* hexagonal AuHf₄C₂S (P6̄m2): r2SCAN unit-cell edge length a 3.333 angstrom, lattice parameter c 13.00 angstrom
* orthorhombic CoY₃ (Pnma), (001) slab, 15.4 Å thick film: r2SCAN+rVV10 (remark: doubtful: it includes the strain energy of another functional's geometry) surface energy σ 1.33 J/m²
* cubic Laves phase Ir₂Pu, Ca-on-Pu substitution, on 1 of 8 sublattice sites: PET-OMat-S (machine-learned potential) substitution energy E_sub 1.34 eV
* monoclinic BiGdO₃ (Cm), N-on-O substitution (site 4 of 4), with 16.7% nitrogen: optB86b-vdW+U total spin moment per cell 15 Bohr magnetons, maximum site-projected spin moment 6.845 Bohr magnetons
* monoclinic NiZr₂Ge₂ (C2/m), Pd-on-Ni substitution, on 1 of 6 sublattice sites: AM05 (remark: doubtful: it includes the strain energy of another functional's geometry) substitution energy E_sub 0.07 eV
* monoclinic Zn₆CdSe₃Te₄ (Cm): r2SCAN+D3(BJ) theoretical largest energy gap near the Fermi level 0.612 eV, theoretical gap between the highest occupied and lowest unoccupied levels 0.612 eV
* hexagonal SnAlTi₄C₂ (P6̄m2), (112̄0) slab, 7.7 Å thick film: r2SCAN surface energy σ 2.31 J/m²
* tetragonal AgMgBaGe₂ (I4̄m2), Sn-on-Ge substitution, on 1 of 10 sublattice sites: AM05 average DOS within approximately ±0.4 eV of the Fermi level 0.294 states/eV per atom
* orthorhombic Pb₂Cs₄Cl₄IBr₃ (Amm2): BEEF-vdW formation energy -1.74 eV/atom
* PbGe3Se6 (Pm): rev-vdW-DF2 density ρ 6.263 g/cm³, mean NN distance 2.631 angstrom, unit-cell edge length a 6.657 angstrom, b 3.814 angstrom, lattice parameter c 9.567 angstrom, conventional-cell β 101.1 deg
* orthorhombic In₂ScS₄ (Imma), neutral interstitial Sc, 28-atom simulation cell, with respect to the elemental phases: PET-MAD-S 1.6 (machine-learned potential) defect formation enthalpy ΔH_f -2.76 eV
* wurtzite-stannite Cu₂MgSiSe₄, Ag-on-Cu substitution, on 1 of 8 sublattice sites: HSE06 theoretical largest energy gap near the Fermi level 2.071 eV, theoretical gap between the highest occupied and lowest unoccupied levels 2.071 eV